Compound	Symmetry	System	Method	Remark	Result
clean α-Al$_2$O$_3$(0001) surface	-	F atom (bonded to C; F-C 1.38 Å; one of 2 alike) of intact adsorbed hexafluorobutadiene, adsorbed at an areal density of 0.73/nm²	PBEsol ΔSCF on r²SCAN+rVV10 geometries	not checked against measurements	F 1s XPS chemical shift with respect to the F atom of gas-phase C$_4$F$_6$ that is bound to C and lies 1.31 Å from its non-hydrogen neighbour -3.60 eV
hexagonal gallium(III) nitride	-	P-F pair (P$_{\mathrm{N}}$–F$_{\mathrm{N}}$), charge +2, atom: F with 4 Ga at 2.17 to 2.24 Å, part of the defect	HSE06 ΔSCF on r²SCAN geometries	such values missed their lab check, which had only other elements	F 1s binding energy minus that of fluorine substituting for nitrogen in charge state +2 -0.11 eV
InGaZnO4	P2/m	F on O's site next to interstitial F, Ga and Zn ordered in rows, charge 0, on the O site with 2 Ga at 1.89 to 1.90 Å and 2 Zn at 1.99 to 2.34 Å, atom: F with 1 Ga at 1.90 Å, 2 Zn at 1.95 to 2.16 Å, 1 F at 2.24 Å and 2 O at 2.35 to 2.36 Å, part of the defect	r²SCAN ΔSCF	such values missed their lab check, which had only other elements	F 1s binding energy minus that of fluorine substituting for oxygen in charge state +1 -1.32 eV; initial-state term of ΔE$_B$(F 1s) (reference: F on the O site, defect charge +1) -1.73 eV; final-state contribution to the F 1s core-level shift relative to F on the O site in charge state +1 0.41 eV
clean (111) surface of rhodium	-	F atom (bonded to C; F-C 1.38 Å; one of 2 alike) of intact adsorbed hexafluorobutadiene, adsorbed at an areal density of 1.01/nm²	PBEsol ΔSCF on r²SCAN+rVV10 geometries	not checked against measurements	F 1s XPS chemical shift from F in the 1.35 Å F–C bond of gas-phase C$_4$F$_6$ (work function of the adsorbate-free surface added) -3.68 eV
hydroxylated monoclinic HfO2(-111), with 2.3 terminal OH and 2.3 bridging OH per nm²	-	F atom (bonded to Hf of the surface) of reacted XeF2 (split into Xe (on Hf) and 2 × F (on Hf)), coverage 0.76 per nm²	PBEsol ΔSCF on r²SCAN+rVV10 geometries	not checked against measurements; other products may be lower	chemical shift ΔE$_b$ of the fluorine 1s binding energy relative to fluorine bonded to xenon in XeF$_2$ vapour -2.70 eV
amorphous Si2N2O with 1.7 NH2, 3.4 OH and 3.4 NH per nm²	-	F atom (in C5HF6O2, which has no bond to the surface; bonded to C; one of 6 alike) of reacted hexafluoroacetylacetone (enol) (split into C5HF6O2 (with no bond to the surface) and H (on N)), coverage 0.85 per nm²	HSE06 ΔSCF on r²SCAN+rVV10 geometries	not checked against measurements; one small patch, and a learned potential made the glass; the surface is metastable, as it has a lower form; other products may be lower	F 1s core-level shift vs. C-bonded F lying 1.34 Å from its non-hydrogen neighbour in gaseous Hhfac -2.11 eV
bare Si(100), with buckled dimers (p(2×2))	-	F atom (bonded to C; one of 6 alike) of intact adsorbed hexafluorobutadiene, coverage 0.85 per nm²	HSE06 ΔSCF on r²SCAN+rVV10 geometries	not checked against measurements	F 1s XPS chemical shift with respect to the F atom of gas-phase C$_4$F$_6$ that is bound to C and lies 1.31 Å from its non-hydrogen neighbour -3.79 eV
4H-silicon carbide	-	F-F pair (F$_{\mathrm{i}}$–F$_{\mathrm{C}}$), 4H polytype, charge 0, on the C site with 4 Si at 1.89 Å, atom: F with 2 Si at 1.76 to 1.82 Å and 1 F at 2.04 Å, part of the defect	PBEsol ΔSCF on r²SCAN geometries	such values missed their lab check, which had only other elements; less sure, as charge may have moved towards the hole	F 1s binding energy minus that of fluorine substituting for carbon in charge state +1 -1.01 eV